We ran r2SCAN+D3(BJ) on C4H16Cl4FeN2 in P21/c (pressure: 2 GPa) and found that its lattice parameter a is 7.438 Å, its lattice parameter b is 10.65 Å, its lattice parameter c is 14.81 Å, its theoretical density is 1.821 g/cm³, its mean distance to the closest neighbouring atom is 1.278 Å and its distance from iron to the closest atom in its first coordination shell is 2.257 Å.
When ordered W0.75Mo0.25O3 in Cm is calculated with r2SCAN, the mean atomic volume is 14.0 Å^3/atom.
When ordered Sn0.2Ge0.8S in Immm is calculated with WC (remark: doubtful: it includes the strain energy of another functional's geometry), the heat of formation is -0.39 eV/atom.
We ran PBEsol on Pt3ZrGe4 in Pm and found that its mean atomic volume is 17.1 Å^3/atom.
We ran HSE06 on Sc2CoO in R-3m and found that its mean atomic volume is 13.5 Å^3/atom.
We ran PBEsol on HgNa2GeS4 in I-42m (remark: without LO-TO splitting) and found that its top zone-centre optical mode is 390 cm-1.
We ran GFN1-xTB (tight binding) on ordered CGe0.5Si0.5 in R3m (pressure: 2 GPa) and found that its mean density of states in a window of roughly ±0.2 eV centred on EF is 0.303 states/eV per atom.
When SnCN2 in R-3m is calculated with WC, the calculated band gap is 0.49 eV.
When NiIrMnTa in Pmmm is calculated with PET-OMat-S (machine-learned potential), the lowest optical phonon frequency at Γ (imaginary shown as negative) is 126.5 cm-1.
When Li7Au3 in C2/m is calculated with r2SCAN, the mean density of states in a window of roughly ±0.2 eV centred on EF is 0.307 states/eV per atom, the polycrystalline shear modulus in the Voigt-Reuss-Hill approximation is 12.07 GPa, the aggregate Young's modulus Y (VRH) is 32.83 GPa, the Poisson's ratio νH in the Hill approximation is 0.360, the aggregate compressional wave velocity VP is 2.812 km/s and the S-wave velocity of the polycrystalline material is 1.316 km/s.
We ran PBEsol on ordered Al0.5In0.5N in P3m1 and found that its elastic modulus C13 is 96.18 GPa, its elastic modulus C33 is 333.0 GPa, its elastic modulus C44 is 62.36 GPa, its Poisson's ratio νH in the Hill approximation is 0.297, its HV (empirical estimate) is 11.48 GPa and its aggregate compressional wave velocity VP is 6.945 km/s.
We ran HSE06 on cubic strontium stannate ((111) in-plane biaxial strain of -1.5%) (remark: doubtful) and found that its orientationally averaged effective hole mass (harmonic average) is 0.995 m_0.
We ran rSCAN on ordered Hg0.4Zn0.6Te in R3m (remark: doubtful: it includes the strain energy of another functional's geometry) and found that its heat of formation is -0.39 eV/atom.
We ran HSE06 on HgBr3 in C2 and found that its calculated Eg^dir is 3.159 eV and its orientationally averaged effective hole mass (harmonic average) is 1.789 m_0.
We ran HSE12s on VTa4CrB6 in P2/m and found that its mean atomic volume is 11.0 Å^3/atom.
When BiHfLaO6 in P312 is calculated with LDA, the me* is 0.54 m_0.